Within r²SCAN, Ru impurity at the Sigma 3 (111) symmetric tilt boundary about [1-10] in bcc W (substitutional at the most compressed W site, one solute per 0.70 nm²) (remark: this method missed its lab check) is found to have a segregation energy from a substitutional site in bulk W (negative if bound) of -1.54 eV.
Re-segregated W(001)/TiN(001) coincidence interface (one solute atom per 0.80 nm², with TiN strained -0.2% and -0.2% to fit a 8:9 surface-cell match at 45° rotation) was studied in r²SCAN (remark: not checked against measurements; an idealized interface, with no sites tried inside the TiN), where its segregation energy from a substitutional site in bulk W (negative if bound) (most stable site) equals -0.50 eV.